Task: estimate the HSE06 result for Li3(CN2)(OCN) [R3m].
Answer: ΔHf -0.8 eV/atom

Q: What does r²SCAN+rVV10 give for BiPoI [R-3m]?
A: The ΔHf is -0.3 eV/atom.

Q: What does r2SCAN give for HoPd4Ge3 [P4/mmm]?
A: The ΔHf is -0.7 eV/atom.

Task: estimate the r2SCAN result for K2Pb7 [P-3m1].
Answer: ΔHf -0.2 eV/atom

Q: What does r2SCAN give for Pd4Be3Al [P4/mmm]?
A: The ΔHf is -0.6 eV/atom.

Q: What does r2SCAN give for Ti4CO2N [R-3m]?
A: The ΔHf is -2.1 eV/atom.

Q: What does r2SCAN give for Ti3Fe4Ru2Si3 [I4/mmm]?
A: The ΔHf is -0.6 eV/atom.

Task: estimate the r²SCAN+rVV10 result for Ga2ZrSe4 [R3m].
Answer: ΔHf -1.1 eV/atom